- the reaction PO* → O* + P* on Mo(110): rev-vdW-DF2 (remark: not checked against measurements) reaction energy for separately adsorbed reactants and products -1.78 eV
- surface reaction SiHF<sub>3</sub>_ads → SiHF<sub>2</sub>_ads + F_ads on single-crystal Ru(0001): rev-vdW-DF2 (remark: not checked against measurements) reaction energy for separately adsorbed reactants and products -0.67 eV
- amorphous SiO<sub>2</sub> with 4.1 Si-CH<sub>3</sub> groups/nm², reaction RuO4 → RuO4* (with its Ru=O added across a bond of the surface's Si, which opens), 1.45 nm² cell: optB88-vdW//r2SCAN+rVV10 (remark: not checked against measurements; may include the release of crowding strain; one patch of a glass that a learned potential made; the slab may have a lower form) reaction energy to the adsorbed products, relative to the separated reactants 0.35 eV
- the reaction TiF2* → TiF* + F* on N/Ti-terminated TiN(100): RPBE//rev-vdW-DF2 (remark: this method puts whole depositions too far uphill) reaction energy for separately adsorbed reactants and products 1.22 eV
- dissociation step *CH<sub>2</sub>CH → *CH<sub>2</sub> + *CH on the (111) facet of Rh: rev-vdW-DF2 (remark: not checked against measurements) reaction energy for separately adsorbed reactants and products -0.29 eV
- non-crystalline Si<sub>2</sub>N<sub>2</sub>O, reaction Si-O + HF → Si-F + H-O of one molecule with one Si-O bond, lowest found in a search over such bonds: rev-vdW-DF2 on r2SCAN+rVV10 geometries (remark: the same calculation in r2SCAN+rVV10 missed its lab check on reaction energies; a learned potential made the glass) reaction energy relative to the gas-phase molecule and the pristine glass (negative = exothermic) -1.10 eV